First-principles data

Within r2SCAN+D4, Mg3ZnSeSTe2 (Pmm2) ((1,1) superlattice) is found to have a mean electron mass of 0.23 electron masses.
Within r2SCAN meta-GGA, Mg2Zn2S2SeTe (Pmm2) ((1,1) superlattice) is found to have a mean electron mass of 0.21 electron masses.
RbKNb2O6 (Amm2) ((2,2) superlattice) was studied in r2SCAN meta-GGA, where its mean electron mass equals 0.58 electron masses.
Tl2Ag2SeS (P4mm) (1 + 1 superlattice) was studied in r2SCAN meta-GGA, where its mean electron mass equals 0.18 electron masses.
RbKCu2C4 (Pmmm) ((2,2) superlattice) was studied in HSE06 hybrid DFT, where its mean electron mass equals 0.46 electron masses.
Li3AgH4Se2S2 (P2) ((2,2) superlattice) was studied in rSCAN, where its mean electron mass equals 0.41 electron masses.
Within LAK, In2GaAlSb2As2 (Cm) (2 + 2 superlattice) is found to have a mean electron mass of 0.06 electron masses.
SnPbSb2O4ICl (Amm2) (1 + 1 superlattice) was studied in DFT-LDA (remark: doubtful), where its mean electron mass equals 0.61 electron masses.
KCuC2 (P42/mmc) was studied in DFT-LDA (remark: doubtful: it relaxed to a cell whose proportions differ from the given one's by over 8%), where its mean electron mass equals 0.32 electron masses.
Within AM05, CsLaCdS3 (Cmcm) is found to have a mean electron mass of 0.33 electron masses.
Within DFT (PBEsol), Al2NbVO8 (F-43m) ((1,1) superlattice) (remark: doubtful) is found to have a mean electron mass of 6.63 electron masses.
Within HLE16, Sr2CaMgCd2Sb2As2 (Cm) is found to have a mean electron mass of 0.39 electron masses.
CuAgO3 (P2) ((2,2) superlattice) was studied in r2SCAN meta-GGA, where its mean electron mass equals 1.06 electron masses.
cubic BAs was studied in MGGAC, where its mean electron mass equals 0.29 electron masses.
Within r2SCAN meta-GGA, NaCuMnTe2 (P3m1) (remark: doubtful) is found to have a mean electron mass of 1.98 electron masses.
Within HSE06 hybrid DFT, Ca2MoSeO8 (P2/c) ((2,2) superlattice) is found to have a mean electron mass of 2.84 electron masses.
InHS (P-1) was studied in HSE06+D3, where its mean electron mass equals 0.31 electron masses.
α-cristobalite SiO2 (P41212) was studied in DFT (PBEsol), where its mean electron mass equals 0.54 electron masses. In the lab, SiO2 (amorphous) shows an electron mass of 0.5 m_e (film, tunnelling effective mass, thermally grown thin oxide, Fowler-Nordheim tunnelling).
CrVO4-type InVO4 was studied in r2SCAN meta-GGA (remark: doubtful), where its mean electron mass equals 2.23 electron masses.
NaLiTa2O6 (R3) ((2,2) superlattice) was studied in vdW-DF3-opt2, where its mean electron mass equals 0.78 electron masses.
Within DFT (PBEsol), ZnGa2Se2S2 (P-42m) ((2,2) superlattice) is found to have a mean electron mass of 0.17 electron masses.
Within r2SCAN meta-GGA, TiSnS4 (Imma) ((1,1) superlattice) is found to have a mean electron mass of 0.24 electron masses.
Within DFT (PBEsol), cubic perovskite LaAlO3 is found to have a mean electron mass of 0.52 electron masses.
Within DFT (PBEsol), MgPb2SnS4 (C2/m) (remark: doubtful: the gap is so narrow that the bands may be inverted) is found to have a mean electron mass of 0.25 electron masses.
Within HSE06 hybrid DFT, Cs2TeSeS4 (P1) is found to have a mean electron mass of 0.82 electron masses.
Within WC, ferroelectric LiTaO3 (R3c) is found to have a mean electron mass of 0.97 electron masses.
LaCl2I (P21/m) was studied in revTPSS (remark: doubtful), where its mean electron mass equals 3.94 electron masses.
Within r2SCAN meta-GGA, Sn3Pb3SeSTe4 (Pm) ((1,1) superlattice) is found to have a mean electron mass of 0.15 electron masses.
Within HSE06 hybrid DFT, ScSF (P4/nmm) is found to have a mean electron mass of 0.44 electron masses.
BeAlGaTe4 (P1) ((2,2) superlattice) was studied in r2SCAN meta-GGA, where its mean electron mass equals 0.32 electron masses.
KGaS2 (C2) was studied in r2SCAN meta-GGA, where its mean electron mass equals 0.37 electron masses.
Ba2GaNbO6 (Fm-3m) was studied in DFT (PBEsol) (remark: doubtful), where its mean electron mass equals 1.58 electron masses.